DFT results

Within r2SCAN, Nb2La3N6 (I4/mmm, No. 139) is found to have a vibrational free energy at 50 K of 56 meV atom⁻¹, a vibrational free energy at 100 K of 54 meV atom⁻¹, a vibrational free energy at 200 K of 41 meV atom⁻¹, a vibrational free energy at 298 K of 20 meV atom⁻¹, a vibrational free energy at 600 K of -82 meV atom⁻¹ and a vibrational free energy at 1000 K of -274 meV atom⁻¹.
Within r2SCAN, FeCrP (Pnma, No. 62) is found to have a vibrational free energy at 50 K of 55 meV atom⁻¹, a vibrational free energy at 100 K of 54 meV atom⁻¹, a vibrational free energy at 200 K of 46 meV atom⁻¹, a vibrational free energy at 298 K of 29 meV atom⁻¹, a vibrational free energy at 600 K of -61 meV atom⁻¹ and a vibrational free energy at 1000 K of -237 meV atom⁻¹.